Calculations on the (101) tetragonal LaNi₄Si₂ surface [I4/mcm] (5.1 Å thick film) with r2SCAN+rVV10 yield a surface energy of 1.71 J/m². Calculations on monoclinic Na₄SiCN₄ [C2/m] with LDA yield a mean electron mass of 0.58 electron masses. Calculations on orthorhombic In₄GaP₄As [Imm2] with HSE06 yield a lattice constant a of 4.135 Å, a lattice constant b of 4.135 Å, a lattice constant c of 29.36 Å, a density of 4.816 g/cm³, a mean distance to the nearest neighbour of 2.518 Å and a shortest distance between two atoms of 2.428 Å. With MACE-MPA-0 (machine-learned potential), we obtain for Au_W in orthorhombic tungsten diphosphide [Cmc2₁] (1 out of 12) a substitution energy of 3.32 eV.